Simulation summary

Q: What does r2SCAN give for BiRhF₆ in R3̄, rhombohedral?
A: The bulk elastic modulus is 26 GPa.